First-principles data

At the DFT (r2SCAN) level, a Zn atom (bonded to 4 O; 3.87 Å from the defect) at interstitial H (charge -1; as H on metal; nearest metals In at 1.8 Å, In at 2.0 Å, Zn at 2.4 Å, Zn at 2.7 Å and In at 3.2 Å) in amorphous In-Ga-Zn oxide (In:Ga:Zn = 2:1:2) (remark: not checked against measurements; a learned potential made the glass; usually not the lowest form at this charge; without the cell's charged background, about 0.2 eV higher per unit of positive charge; with the core hole its sign may differ) shows an initial-state Zn 1s binding-energy shift (relative to its element's mean in the defect-free film) of 0.27 eV and an initial-state Zn 1s binding-energy shift (relative to the same atom without the defect) of -0.02 eV.

According to DFT (r2SCAN), a Zn atom (bonded to 4 O; to 5 O without the defect; 3.42 Å from the defect) at interstitial H (charge -1; as a hydroxyl; nearest metals Zn at 2.3 Å, Zn at 2.5 Å, Zn at 2.8 Å, Zn at 3.0 Å and Zn at 3.4 Å) in amorphous gallium-zinc oxide (1:5 Ga:Zn) (remark: not checked against measurements; a learned potential made the glass; metals trap two of the electrons, and in HSE06 such forms are almost never as stable as charge +1; includes a lasting rearrangement of the glass; without the cell's charged background, about 0.2 eV higher per unit of positive charge; with the core hole its sign may differ) has an initial-state Zn 1s binding-energy shift (relative to its element's mean in the defect-free film) of 0.01 eV and an initial-state Zn 1s binding-energy shift (relative to the same atom without the defect) of 0.27 eV.